DFT results

Q: What does HSE06 hybrid DFT give for NdSb5O12 in R-3m (remark: 4f levels left out)?
A: The calculated E_gap is 4.69 eV.

Q: What does HSE06 hybrid DFT give for ZrTiN₂S in P6₃mc, no. 186?
A: The calculated E_gap is 0.86 eV.

Q: What does r2SCAN meta-GGA give for Mg4HfSn4GeF30 in P1?
A: The calculated E_gap is 3.91 eV.

Task: estimate the r2SCAN meta-GGA result for Be₂₇PoS₂₆ in F-43m, no. 216.
Answer: calculated E_gap 2.88 eV

Q: What does HSE06 hybrid DFT give for BiAs₃O₆ in P2₁, no. 4?
A: The calculated E_gap is 3.87 eV.

Task: estimate the r2SCAN meta-GGA result for Rb2Hf2O5 in C2/m.
Answer: calculated E_gap 4.24 eV

Task: estimate the HSE06 hybrid DFT result for t-aluminum fluoride.
Answer: calculated E_gap 10.03 eV
Experimentally, AlF3 (R-3c) has a band gap of 11.0 eV (approximate value).

Task: estimate the DD-r2SCANH result for AlP in P2/m.
Answer: calculated E_gap 2.18 eV
In the lab, AlP (zincblende, F-43m) shows a band gap of 2.45 eV (298 K, indirect).

Task: estimate the HSE06 hybrid DFT result for Ac2MgSiN4 in P21/m.
Answer: calculated E_gap 1.79 eV

Task: estimate the HSE06 hybrid DFT result for Pb₃Hf₅Si₈O₃₂ in P-4m2, no. 115.
Answer: calculated E_gap 3.11 eV

Task: estimate the HSE06 hybrid DFT result for CsTl3Mo2O8 in P-3m1.
Answer: calculated E_gap 4.06 eV

Task: estimate the r2SCAN meta-GGA result for Sc₃ZrC₂NH₂ in R3m, no. 160.
Answer: calculated E_gap 0.00 eV